Simulation summary

At the r²SCAN level, CaLaPd5P2 (P4/mmm) shows an electrons per atom (filled shells, P 3p) of 3.6 and a band centre from the Fermi level (filled shells, P 3p) of -4.62 eV.

According to r²SCAN, ScZrGa4 (Imm2) has a mean Bader basin volume (Sc) of 11.9 Å³, a mean Bader basin volume (Zr) of 16.5 Å³ and a mean Bader basin volume (Ga) of 19.2 Å³.